DFT results

An O atom (bonded to 1 Ga and 2 Zn; 2.99 Å from the defect) at an O vacancy holding one H (charge +1; as H on metal; the missing O was bonded to 3 Ga; nearest metals Ga at 1.8 Å, Ga at 1.9 Å, Ga at 2.8 Å, Ga at 3.5 Å and Ga at 3.7 Å) in amorphous Ga-Zn oxide (Ga:Zn = 2:1) was studied in HSE06 on r²SCAN geometries (remark: such values missed their lab check; a learned potential made the glass; includes a lasting rearrangement of the glass), where its ¹⁷O QCC (C_Q) equals -4.43 MHz. Within r2SCAN, an O atom (bonded to 1 In and 3 Zn; 2.96 Å from the defect) at an O vacancy holding one H (charge -1; as H on metal; the missing O was bonded to 2 In and 2 Zn; nearest metals In at 1.9 Å, Zn at 2.1 Å, Zn at 2.1 Å, In at 2.2 Å and Zn at 3.5 Å) in amorphous oxide of In and Zn in the atomic ratio 1:2 (remark: such values missed their lab check; a learned potential made the glass; it may ionize in a larger cell; metals trap two of the electrons, and in HSE06 such forms are almost never as stable as charge +1) is found to have a ¹⁷O QCC (C_Q) of 1.31 MHz and an asymmetry parameter η of the electric field gradient tensor of 0.57. An O atom (bonded to 2 In and 2 Ga; 2.54 Å from the defect) at an O vacancy (charge 0; the missing O was bonded to 3 In and 1 Ga; nearest metals In at 1.9 Å, In at 2.1 Å, In at 2.4 Å, Ga at 2.4 Å and Ga at 3.7 Å) in a-InGaZnO (In:Ga:Zn = 3:2:1) was studied in r2SCAN (remark: such values missed their lab check; a learned potential made the glass; it may ionize in a larger cell), where its ¹⁷O QCC (C_Q) equals -3.38 MHz and its asymmetry parameter η of the electric field gradient tensor equals 0.85. Within HSE06 on r²SCAN geometries, an O atom (bonded to 1 In and 2 Ga; 2.81 Å from the defect) at an O vacancy with one H 2.3 Å away (charge -1; as H on metal; the missing O was bonded to 2 In and 2 Zn; the metals nearest to the vacant site are Zn at 1.6 Å, In at 1.8 Å, Zn at 1.9 Å, In at 2.3 Å and Ga at 3.4 Å) in amorphous InGaZnO₄ cooled from the melt at 270 K/ps (remark: such values missed their lab check; a learned potential made the glass; it may ionize in a larger cell; metals trap two of the electrons, and in HSE06 such forms are almost never as stable as charge +1) is found to have a ¹⁷O QCC (C_Q) of 4.27 MHz. Within LAK on r²SCAN geometries, an O atom (bonded to 2 In and 1 Ga at 1.84 to 2.25 Å) in a-InGaZnO (In:Ga:Zn = 1:3:2) (quenched sample no. 8, free of defects) (remark: such values missed their lab check; a learned potential made the glass) is found to have a ¹⁷O QCC (C_Q) of 4.79 MHz. An O atom (bonded to 2 In and 1 Ga; 3.65 Å from the defect) at an O vacancy (charge 0; the missing O was bonded to 1 In and 2 Ga; nearest metals In at 1.6 Å, Ga at 1.8 Å, Ga at 2.1 Å, In at 2.9 Å and In at 3.6 Å) in a-InGaZnO (In:Ga:Zn = 2:3:1) was studied in LAK on r²SCAN geometries (remark: such values missed their lab check; a learned potential made the glass), where its ¹⁷O QCC (C_Q) equals 3.69 MHz. An O atom (bonded to 1 In and 3 Ga at 1.87 to 2.31 Å) in amorphous oxide of In and Ga in the atomic ratio 1:2 (quenched sample no. 3, free of defects) was studied in r²SCAN with semicore states (remark: such values missed their lab check; a learned potential made the glass), where its ¹⁷O QCC (C_Q) equals -3.19 MHz. Within HSE06 on r²SCAN geometries, an O atom (bonded to 4 Zn; 3.31 Å from the defect) at interstitial H (charge -1; as H on metal; nearest metals In at 1.8 Å, Zn at 1.8 Å, Zn at 2.8 Å, Zn at 2.9 Å and Zn at 3.0 Å) in amorphous oxide of In and Zn in the atomic ratio 1:5 (remark: such values missed their lab check; a learned potential made the glass; usually not the lowest form at this charge; the sign means little, as η is near 1) is found to have a ¹⁷O QCC (C_Q) of 1.69 MHz. An O atom (bonded to 2 In and 2 Zn; 3.35 Å from the defect) at an O vacancy (charge 0; the missing O was bonded to 2 In and 2 Zn; nearest metals In at 1.6 Å, Zn at 1.9 Å, In at 2.2 Å, Zn at 2.7 Å and In at 3.8 Å) in amorphous In-Zn oxide (In:Zn = 5:1) was studied in HSE06 on r²SCAN geometries (remark: such values missed their lab check; a learned potential made the glass; it may ionize in a larger cell), where its ¹⁷O QCC (C_Q) equals 2.17 MHz. Within r2SCAN, an O atom (bonded to 3 Ga; 3.02 Å from the defect) at an O vacancy holding one H (charge +1; as H on metal; the missing O was bonded to 2 Ga and 1 Zn; nearest metals Ga at 1.6 Å, Zn at 2.3 Å, Ga at 2.8 Å, Ga at 2.8 Å and Ga at 3.2 Å) in amorphous oxide of Ga and Zn in the atomic ratio 5:1 (remark: such values missed their lab check; a learned potential made the glass) is found to have a ¹⁷O QCC (C_Q) of 6.34 MHz and an asymmetry parameter η of the electric field gradient tensor of 0.12. Within LAK on r²SCAN geometries, an O atom (bonded to 3 In and 1 Zn; 2.87 Å from the defect) at an O vacancy (charge 0; the missing O was bonded to 2 Ga and 1 Zn; nearest metals Ga at 1.3 Å, Zn at 1.9 Å, Ga at 2.7 Å, Zn at 2.8 Å and In at 3.4 Å) in a-InGaZnO (In:Ga:Zn = 2:1:2) (remark: such values missed their lab check; a learned potential made the glass; includes a lasting rearrangement of the glass; the sign means little, as η is near 1) is found to have a ¹⁷O QCC (C_Q) of 1.81 MHz. Within r²SCAN with semicore states, an O atom (bonded to 3 In and 1 Ga at 2.06 to 2.31 Å) in a-InGaZnO (In:Ga:Zn = 10:1:1) (quenched sample no. 7, free of defects) (remark: such values missed their lab check; a learned potential made the glass) is found to have a ¹⁷O QCC (C_Q) of 1.71 MHz. Within LAK on r²SCAN geometries, an O atom (bonded to 1 In and 3 Zn; 2.95 Å from the defect) at interstitial H (charge -1; as H on metal; nearest metals In at 1.8 Å, In at 1.9 Å, Zn at 2.9 Å, Zn at 3.0 Å and Zn at 3.2 Å) in amorphous In-Zn oxide (In:Zn = 1:1) (remark: such values missed their lab check; a learned potential made the glass; usually not the lowest form at this charge) is found to have a ¹⁷O QCC (C_Q) of 1.17 MHz. Within LAK on r²SCAN geometries, an O atom (bonded to 1 In and 3 Zn; 2.99 Å from the defect) at an O vacancy holding one H (charge +1; as H on metal; the missing O was bonded to 3 In and 1 Zn; nearest metals Zn at 2.0 Å, In at 2.3 Å, In at 2.4 Å, In at 2.8 Å and In at 2.8 Å) in a-InGaZnO (In:Ga:Zn = 5:1:6) (remark: such values missed their lab check; a learned potential made the glass) is found to have a ¹⁷O QCC (C_Q) of 2.04 MHz. An O atom (bonded to 1 In and 2 Ga at 1.83 to 2.14 Å) in amorphous oxide of In and Ga in the atomic ratio 1:1 (quenched sample no. 5, free of defects) was studied in LAK on r²SCAN geometries (remark: such values missed their lab check; a learned potential made the glass), where its ¹⁷O QCC (C_Q) equals 5.07 MHz. An O atom (bonded to 4 Ga at 1.90 to 2.08 Å) in amorphous In-Ga oxide (In:Ga = 1:5) (defect-free, quenched sample 7) was studied in LAK on r²SCAN geometries (remark: such values missed their lab check; a learned potential made the glass), where its ¹⁷O QCC (C_Q) equals 2.15 MHz. Within HSE06 on r²SCAN geometries, an O atom (bonded to 4 In; 2.58 Å from the defect) at an O vacancy holding one H (charge +1; as H on metal; the missing O was bonded to 3 In and 1 Ga; nearest metals In at 2.2 Å, In at 2.2 Å, In at 2.2 Å, Ga at 2.3 Å and Ga at 4.0 Å) in amorphous In-Ga oxide (In:Ga = 2:1) (remark: such values missed their lab check; a learned potential made the glass) is found to have a ¹⁷O QCC (C_Q) of 1.06 MHz. Within LAK on r²SCAN geometries, an O atom (bonded to 3 Ga; 3.09 Å from the defect) at an O vacancy (charge 0; the missing O was bonded to 3 Ga; nearest metals Ga at 1.6 Å, Ga at 1.6 Å, Ga at 2.7 Å, Ga at 3.1 Å and Ga at 3.6 Å) in amorphous-phase Ga₂O₃ (remark: such values missed their lab check; a learned potential made the glass) is found to have a ¹⁷O QCC (C_Q) of 4.71 MHz. An O atom (bonded to 2 In and 2 Zn; 2.97 Å from the defect) at an O vacancy holding two H (charge +2; as one H on metal and a hydroxyl; the missing O was bonded to 3 In and 1 Zn; nearest metals In at 2.1 Å, In at 2.1 Å, Zn at 2.5 Å, In at 2.6 Å and Zn at 3.2 Å) in a-InGaZnO (In:Ga:Zn = 2:1:3) was studied in r2SCAN (remark: such values missed their lab check; a learned potential made the glass), where its ¹⁷O QCC (C_Q) equals -1.40 MHz and its asymmetry parameter η of the electric field gradient tensor equals 0.80. An O atom (neighbours Zn at 1.91 Å (which has 3 O), Zn at 1.97 Å (4 O), Zn at 2.02 Å (4 O), Zn at 2.03 Å (4 O); 2.91 Å from the defect) at an O vacancy holding one H (charge +1; as H on metal; the missing O was bonded to 1 In and 3 Zn; nearest metals Zn at 1.8 Å, Zn at 2.0 Å, In at 2.4 Å, Zn at 2.5 Å and Zn at 3.0 Å) in amorphous oxide of In and Zn in the atomic ratio 1:3 was studied in HSE06 on r²SCAN geometries (remark: such values missed their lab check; a learned potential made the glass), where its ¹⁷O QCC (C_Q) equals -1.92 MHz and its asymmetry parameter η of the electric field gradient tensor equals 0.86. An O atom (bonded to 2 Ga and 1 Zn; 3.32 Å from the defect) at interstitial H (charge +1; as a hydroxyl; nearest metals Ga at 2.4 Å, Ga at 2.5 Å, Zn at 2.8 Å, Zn at 2.8 Å and Ga at 3.0 Å) in amorphous oxide of Ga and Zn in the atomic ratio 1:1 was studied in HSE06 on r²SCAN geometries (remark: such values missed their lab check; a learned potential made the glass), where its ¹⁷O QCC (C_Q) equals 5.96 MHz. An O atom (bonded to 2 In and 1 Zn; 3.04 Å from the defect) at interstitial H (charge -1; as a hydroxyl; nearest metals Zn at 2.4 Å, Zn at 2.5 Å, In at 2.7 Å, In at 3.0 Å and Zn at 3.1 Å) in amorphous In-Ga-Zn oxide (In:Ga:Zn = 5:1:3) was studied in HSE06 on r²SCAN geometries (remark: such values missed their lab check; a learned potential made the glass; it may ionize in a larger cell; metals trap two of the electrons, and in HSE06 such forms are almost never as stable as charge +1), where its ¹⁷O QCC (C_Q) equals 4.38 MHz. Within HSE06 on r²SCAN geometries, an O atom (bonded to 1 Ga and 3 Zn; 3.30 Å from the defect) at interstitial H (charge +1; as a hydroxyl; nearest metals Zn at 2.3 Å, Zn at 2.5 Å, Ga at 2.6 Å, Zn at 2.8 Å and Ga at 2.9 Å) in amorphous oxide of Ga and Zn in the atomic ratio 1:2 (remark: such values missed their lab check; a learned potential made the glass; includes a lasting rearrangement of the glass; the sign means little, as η is near 1) is found to have a ¹⁷O QCC (C_Q) of -1.98 MHz. Within r2SCAN, an O atom (bonded to 4 In; 3.75 Å from the defect) at an O vacancy (charge 0; the missing O was bonded to 3 In; nearest metals In at 1.8 Å, In at 2.0 Å, In at 2.6 Å, In at 3.5 Å and In at 3.8 Å) in amorphous-phase In₂O₃ (remark: such values missed their lab check; a learned potential made the glass; the structure isn't a minimum in HSE06) is found to have a ¹⁷O QCC (C_Q) of 3.72 MHz and an asymmetry parameter η of the electric field gradient tensor of 0.17. Within LAK on r²SCAN geometries, an O atom (bonded to 1 In, 2 Ga and 1 Zn at 1.96 to 2.16 Å) in a-InGaZnO (In:Ga:Zn = 2:1:1) (quenched sample no. 8, free of defects) (remark: such values missed their lab check; a learned potential made the glass; the sign means little, as η is near 1) is found to have a ¹⁷O QCC (C_Q) of 1.26 MHz. Within r2SCAN, an O atom (neighbours Ga at 1.87 Å (which has 4 O), In at 2.18 Å (5 O), In at 2.26 Å (3 O), In at 2.34 Å (6 O); 2.45 Å from the defect) at an O vacancy (charge 0; the missing O was bonded to 2 In and 1 Ga; nearest metals In at 1.4 Å, Ga at 1.8 Å, In at 2.9 Å, In at 3.3 Å and Zn at 3.5 Å) in a-InGaZnO (In:Ga:Zn = 3:1:1) (remark: such values missed their lab check; a learned potential made the glass; includes a lasting rearrangement of the glass) is found to have a ¹⁷O QCC (C_Q) of 2.74 MHz and an asymmetry parameter η of the electric field gradient tensor of 0.59. Within LAK on r²SCAN geometries, an O atom (bonded to 2 In and 2 Zn; to 2 In and 1 Zn without the defect; 3.05 Å from the defect) at an O vacancy holding one H (charge -1; as H on metal; the missing O was bonded to 3 In and 1 Zn; nearest metals In at 1.9 Å, In at 2.1 Å, In at 2.6 Å, Zn at 2.7 Å and In at 2.9 Å) in amorphous In-Zn oxide (In:Zn = 2:1) (remark: such values missed their lab check; a learned potential made the glass; it may ionize in a larger cell; metals trap two of the electrons, and in HSE06 such forms are almost never as stable as charge +1) is found to have a ¹⁷O QCC (C_Q) of 3.53 MHz. Within LAK on r²SCAN geometries, an O atom (bonded to 1 Ga and 2 Zn; to 1 Ga and 3 Zn without the defect; 3.16 Å from the defect) at an O vacancy (charge +2; the missing O was bonded to 1 Ga and 3 Zn; nearest metals Zn at 2.3 Å, Zn at 2.4 Å, Zn at 2.5 Å, Ga at 3.1 Å and Zn at 3.4 Å) in amorphous oxide of Ga and Zn in the atomic ratio 1:5 (remark: such values missed their lab check; a learned potential made the glass; includes a lasting rearrangement of the glass; the sign means little, as η is near 1) is found to have a ¹⁷O QCC (C_Q) of -5.28 MHz. Within LAK on r²SCAN geometries, an O atom (bonded to 1 In and 2 Ga at 1.86 to 2.13 Å) in a-InGaZnO (In:Ga:Zn = 1:4:1) (quenched sample no. 5, free of defects) (remark: such values missed their lab check; a learned potential made the glass) is found to have a ¹⁷O QCC (C_Q) of 4.82 MHz.